A zinc vacancy in zinc-blende ZnSe (charge -2, atom: Zn with 4 Se at 2.38 to 2.49 Å, 3.9 Å from the defect) was studied in DFT (r2SCAN), where its ground-state partial charge on zinc from Bader analysis equals 0.79 e and its change in Zn Bader charge relative to the perfect crystal equals -0.01 e.

Within ωB97M-V/SMD//B3LYP-D4, the first intermediate in the aqueous cleavage of the W-O bond of WO2(OH)-OWO2OH (a cluster model of WO3) by two HF (3 further explicit waters, etchant at 1 mol/L, its parts already together, a path on which the metal first binds the new group; at this point: with the bond whole and a new group other than water on the metal) is found to have a WBI of the W–O bond to the leaving group of 0.89.

Interstitial nitrogen in rhombohedral perovskite lanthanum aluminum oxide (under the most favourable growth conditions for the dopant, Δμ_N = -1.03 eV relative to the elemental phase) was studied in r²SCAN with HSE06 band edges (remark: a lower state may be missing; the guest may have taken a host atom's site; not checked against measurements), where its formation energy at the VBM for charge state -3 equals 18.18 eV.

Within DFT (r2SCAN), an O atom (bonded to 2 In and 2 Zn; 2.61 Å from the defect) at an O vacancy holding one H (charge +1; as H on metal; the missing O was bonded to 4 In; nearest metals In at 2.1 Å, In at 2.2 Å, In at 2.4 Å, In at 2.7 Å and Zn at 3.0 Å) in amorphous mixed oxide of indium, gallium and zinc in the atomic proportions 2:1:3 (remark: not checked against measurements; a learned potential made the glass; without the cell's charged background, about 0.2 eV higher per unit of positive charge; with the core hole its sign may differ) is found to have an initial-state O 1s core-level shift (CLS) from the mean O binding energy in the defect-free film of -0.39 eV and an initial-state O 1s core-level shift (CLS) from the same atom's binding energy in the pristine structure of 0.27 eV.

Within RPBE on r²SCAN+rVV10 geometries, a shorted capacitor of polar (Pca21) Hf0.5Zr0.5O2 (001) on Ti-ended TiN(111) and under Al(111) (8 cation planes thick, ordered alloy, rock-salt TiN and fcc Al strained to fit the film, abrupt single-domain model, polarization counted from cubic fluorite, at the top electrode) (remark: the same calculation in r2SCAN+rVV10 missed its lab check; the top electrode is strained by up to 6.9%; an electrode reconstructed; includes any change in the interface's bonding) is found to have a change in electron barrier height on polarisation reversal (pointing away from the electrode minus towards it) of -0.43 eV.

Within binary-encounter-Bethe (BEB) theory on G0W0 levels//ωB97X-D3(BJ), gaseous SiH2FI (name: fluoroiodosilane) (remark: not checked against measurements) is found to have an electron ionization (EI) cross-section peak energy of 66 eV.

the gas-phase ligand exchange RuF5 + Al(CH3)2Cl → RuClF4 + Al(CH3)2F was studied in ωB97M-V//ωB97X-D3(BJ) (remark: not checked against measurements), where its Δ_rH(298 K) equals -82.7 kJ/mol, its Gibbs free energy of the products relative to the reactants at 100 °C and 1 bar equals -82.7 kJ/mol, its Gibbs free energy of the products relative to the reactants at 200 °C and 1 bar equals -82.7 kJ/mol, its Gibbs free energy of the products relative to the reactants at 300 °C and 1 bar equals -82.8 kJ/mol and its Gibbs free energy of the products relative to the reactants at 400 °C and 1 bar equals -82.8 kJ/mol.

An O atom (bonded to 2 Ga and 1 Zn; 2.35 Å from the defect) at interstitial H (charge -1; as a hydroxyl; nearest metals Ga at 2.4 Å, Ga at 2.6 Å, Zn at 2.7 Å, Ga at 2.8 Å and Ga at 2.8 Å) in amorphous gallium-zinc oxide (1:1 Ga:Zn) was studied in DFT (r2SCAN) (remark: not checked against measurements; a learned potential made the glass; metals trap two of the electrons; without the cell's charged background, about 0.2 eV higher per unit of positive charge; with the core hole its sign may differ), where its initial-state O 1s core-level shift (CLS) from the mean O binding energy in the defect-free film equals 0.39 eV and its initial-state O 1s core-level shift (CLS) from the same atom's binding energy in the pristine structure equals -0.13 eV.

A technetium-on-gallium substitution in alpha-gallium(III) nitride (charge +2, spin 1, about C3v symmetry, nucleus: Ga with 4 N at 1.93 to 2.03 Å, 3.26 Å from the atom with the most spin, mean of 3 alike) was studied in DD-PBE0 on HSE06 geometries (remark: the isotropic part lacks core polarization), where its Fermi contact term for ⁶⁹Ga equals 20.7 MHz and its dipolar hyperfine coupling T(⁶⁹Ga) (A∥ = A_iso + 2T) equals 3.10 MHz.

gaseous BO2 (name: boron dioxide) was studied in binary-encounter-Bethe (BEB) theory on G0W0 levels//ωB97X-D3(BJ) (remark: not checked against measurements), where its total electron-impact ionization cross section at 200 eV equals 3.82 Å², its total electron-impact ionization cross section at 500 eV equals 2.41 Å² and its total electron-impact ionization cross section at 1000 eV equals 1.51 Å².

the reaction COH* → OH* + C* on Al/Cu-terminated η2-CuAl(001) (axes b < c < a) was studied in harmonic transition-state theory on RPBE//rev-vdW-DF2, where its log10 of the forward rate coefficient in s⁻¹ at 200 °C equals 12.3, its log10 of the forward rate coefficient in s⁻¹ at 300 °C equals 12.5, its log10 of the forward rate coefficient in s⁻¹ at 400 °C equals 12.6 and its log10 of the backward rate constant in site⁻¹ s⁻¹ at 300 °C and unit coverages equals -2.8.

The band of the bend of OH bonded to Si (the lower in wavenumber of 2 such; one mode per cell) at the reacting site after the step Zn-O-H* + Hf(NMe2)4 → Zn-O-Hf(NMe2)3* + HNMe2 (earlier: ZnMe2 binds at O-H and loses Me as CH4, then H2O replaces the grafted group's Me with OH, releasing CH4) on α-cristobalite SiO2(101) surface with 4.9 single silanol groups per nm² (in-plane cell area of 1.6 nm²) was studied in DFT (PBEsol) (remark: such values missed their lab check in r2SCAN+rVV10; the product may have lower forms), where its harmonic frequency equals 1024 1/cm.